Calculated properties

| formula | system | method | remark | result |
|---|---|---|---|---|
| clean Si(001)-(2×1) with a top layer of Ge | reaction Si (adatom) + Ge (top layer) → Si (top layer) + Ge (adatom) (an adatom's exchange into the top layer), surface supercell of 2.36 nm² | transition-state theory on RPBE//r²SCAN+rVV10 | not checked against measurements | log₁₀ of the first-order rate constant for barrier crossing at 400 °C, in s⁻¹ 6.9; log₁₀ of the first-order rate constant for barrier crossing at 600 °C, in s⁻¹ 8.3; log₁₀ of the first-order rate constant for barrier crossing at 800 °C, in s⁻¹ 9.2; log₁₀ of the first-order rate constant for barrier crossing at 1000 °C, in s⁻¹ 9.8 |
| clean Si(001)-(2×1) | reaction Si3H8(g) → Si2H5* + SiH3* (dissociative adsorption; the two halves go to facing atoms of two dimer rows) at whichever two nearby dimer atoms give the lowest path (bare Si and bare Si), surface supercell of 2.36 nm² | transition-state theory on rev-vdW-DF2//r²SCAN+rVV10 | r2SCAN+rVV10 missed its lab check on barriers; a lower path may exist; a state with two lone dangling bonds may have a lower, spin-polarized form; its electronic state is in doubt | log10(k/s⁻¹) from the adsorbed state at 800 °C 7.6; log10(k/s⁻¹) from the adsorbed state at 1000 °C 8.5 |
| α-cristobalite SiO2(101) surface with a single-silanol density of 4.9 nm⁻² | reaction O-Hf(NEt2)3* → O-HfH(NEt2)2* + EtN=CHMe (β-hydride elimination; following O-H* + Hf(NEt2)4 → O-Hf(NEt2)3* + HNEt2; the grafted Hf is bonded to one O and one OH of the surface), surface supercell of 1.63 nm² | transition-state theory on ωB97M-V//r²SCAN+rVV10 | not checked against measurements; the products lie above the transition state | log₁₀ of the first-order rate constant for barrier crossing at 100 °C, in s⁻¹ -12.8; log₁₀ of the first-order rate constant for barrier crossing at 200 °C, in s⁻¹ -7.4; log₁₀ of the first-order rate constant for barrier crossing at 300 °C, in s⁻¹ -3.9; log₁₀ of the first-order rate constant for barrier crossing at 400 °C, in s⁻¹ -1.4 |
| otherwise H-covered 4H-SiC(000-1) with bilayer steps | reaction Cl* + H* → HCl(g) (recombinative desorption) at an atom of a step's edge and a top atom bonded to it (Si-Cl and C-H), 2.62 nm² cell | transition-state theory on RPBE//r²SCAN+rVV10 | r2SCAN+rVV10 missed its lab check on barriers; the products lie above the transition state; the saddle may be that of another motion | log₁₀ of the first-order rate constant for barrier crossing at 1100 °C, in s⁻¹ 3.3; log₁₀ of the first-order rate constant for barrier crossing at 1350 °C, in s⁻¹ 5.2; log₁₀ of the first-order rate constant for barrier crossing at 1600 °C, in s⁻¹ 6.5 |